Calculated properties

Formula	Symmetry	Case	Functional	d(Cu–Cu) of the most stretched bond at a biaxial strain of 10% [Å]
Cu (copper)	Fm$\bar{3}$m	under equibiaxial tensile strain in the (111) plane, relaxed along the normal	DFT (r2SCAN)	2.779